First-principles data

## aqueous ligand exchange reaction [TiOF3(OH)]²⁻ + HF → [TiOF4]²⁻ + H2O
LC-ωPBE-D3(BJ)/SMD//B3LYP-D4 with no outer waters results
remark: not checked against measurements, and ωB97M-V/SMD's mean absolute error on binding constants is 8.1 log units
log K at 25 °C: 11.7

## amorphous SiO2 with 4.1 OH per nm², reaction O-H* + HfI4 → O-HfI3* + HI at a full inhibitor layer of acetic acid (bound by AcOH + OH* → C2H3O2* + H2O; 3.4 per nm²), less one molecule per cell,, 1.45 nm² cell
HSE06-D3(BJ)//r2SCAN+rVV10 results
remark: not checked against measurements; an unconfirmed saddle; one patch of a glass that a learned potential made; the slab has a lower form
apparent barrier (transition state vs. separated reactants): -1.00 eV
activation barrier from the adsorbed state: 0.58 eV
change in transition-state energy due to the inhibitor (inhibited − uninhibited, most favorable site on each): -0.06 eV

## the gas-phase dissociative ionization e⁻ + SiF2Br → SiFBr⁺ + F + 2 e⁻
ωB97M-V//ωB97X-D3(BJ) results
remark: not checked against measurements
0 K thermochemical threshold energy: 14.30 eV

## SiFCH3* -> SiCH3* + F* on RhSi(011) with the MnP structure, Si-terminated, in the b < a < c setting
harmonic transition-state theory on rev-vdW-DF2 results
remark: this method missed its lab check on barriers
base-10 logarithm of the forward reaction rate constant in s⁻¹ at 200 °C: 8.7
base-10 logarithm of the forward reaction rate constant in s⁻¹ at 300 °C: 9.4
base-10 logarithm of the forward reaction rate constant in s⁻¹ at 400 °C: 9.9
log10 of the reverse rate constant in s⁻¹ at 300 °C, per site at unit coverages: 9.0

## amorphous 1:1:2 indium-gallium-zinc oxide, In atom (neighbours O at 2.03, 2.05, 2.06, 2.17 and 2.37 Å; nearest metal Zn at 3.23 Å; 3.92 Å from the defect) at an O vacancy (charge +1; the missing O was bonded to 1 In, 1 Ga and 2 Zn; nearest metals Zn at 2.2 Å, Ga at 2.3 Å, In at 2.5 Å, Zn at 2.7 Å and Zn at 2.9 Å)
r²SCAN results
remark: not checked against measurements; a learned potential made the glass; this method's Ga and In couplings were 30 to 70% too small in two measured radicals; the isotropic part lacks core polarization; this form is never the stable one in HSE06
Fermi contact term for ¹¹⁵In: 73.5 MHz
¹¹⁵In hyperfine coupling tensor principal component (smallest in magnitude): 72.4 MHz
second-strongest principal hyperfine coupling to the indium-115 nucleus: 72.9 MHz
largest-magnitude principal value of the ¹¹⁵In hyperfine tensor: 75.0 MHz

## amorphous Si3N4, surface groups: 4.3 NH2/nm² + 4.3 NH/nm², methanethiol adsorbed, A = 1.16 nm² per cell
transition-state theory on HSE06-D3(BJ)//r2SCAN+rVV10 results
remark: not checked against measurements; one patch of a glass that a learned potential made; the slab has a lower form
molecular desorption activation energy from the local Arrhenius slope at 250 °C: 0.60 eV
log10 of the first-order rate constant for molecular desorption in s⁻¹ at 150 °C: 8.8
log10 of the first-order rate constant for molecular desorption in s⁻¹ at 250 °C: 10.2
log10 of the first-order rate constant for molecular desorption in s⁻¹ at 350 °C: 11.1
log10 of the first-order rate constant for molecular desorption in s⁻¹ at 450 °C: 11.7

## AlH(CH3O)(ads) → Al(CH3O)(ads) + H(ads) on Al-terminated Al3Ta(110)
r2SCAN+rVV10//rev-vdW-DF2 results
remark: this method puts whole depositions too far uphill
surface reaction energy ΔE, each adsorbate in its own cell: 0.92 eV

## monolayer BN on a polar monolayer of α-In2Se3-type In2Te3, √3×√3 on 1×1 cells, rotated by 30°, the polar layer strained to fit, as the polar layer's dipole switches from away from BN to toward it
optB86b-vdW results
remark: not checked against measurements
total-energy change per area, ΔE_tot/A: 0.31 meV/Å^2
variation of the out-of-plane electrostatic potential step Δφ (upper vacuum minus lower vacuum): 1.651 V
variation of the valence band offset (VBO), taken as the edge of BN minus that of the polar layer: -0.810 eV
Δ[⟨φ⟩(BN atoms) − ⟨φ⟩(polar-layer atoms)]: 0.802 V

## polar orthorhombic (Pca21) HfO2 with Ti on 12.5% of the cation sites, (111) thin film under -2% biaxial strain, one quasirandom Hf28Ti4O64 supercell
GGA-PBEsol results
remark: not checked against measurements
unit-cell parameter a: 5.158 Å
cell length b: 4.941 Å
lattice constant c: 4.980 Å

## gas-phase negative ion formation via e⁻ + InOF → InO⁻ + F
PBE0-D3(BJ)//ωB97X-D3(BJ) results
remark: not checked against measurements
0 K thermochemical threshold energy: 1.76 eV

## gaseous RhOBr2, name: dibromooxorhodium
binary-encounter-Bethe (BEB) theory on Hartree-Fock orbitals with an ωB97M-V threshold results
remark: not checked against measurements; Hartree-Fock's electronic state may differ from DFT's
total electron-impact ionization cross section at the peak: 12.6 Å²
electron energy at the ionization cross section maximum: 74 eV

## θ-Al2O3 (space group C2/m), interstitial Ge, in the lowest form on its migration path
r²SCAN results
remark: not checked against measurements
P_min (q = 0), lowest principal value of the elastic dipole tensor P_ij (P > 0 for expansion): 11.9 eV
middle principal value of the elastic dipole tensor P_ij at q = 0 (positive = expands the crystal): 25.6 eV
largest principal value of the elastic dipole tensor in charge state 0 (positive for lattice expansion): 48.2 eV